formula & space group & system & functional & static dielectric constant & experimental value \\
\hline
trigonal Al3PAs2 & #156 & +0.5% biaxial strain in the (0001) plane & PBEsol & 11.2 & - \\
orthorhombic barium fluoride & #62 & - & r2SCAN & 10.7 & BaF2 (Fm-3m): static permittivity = 7.34 \\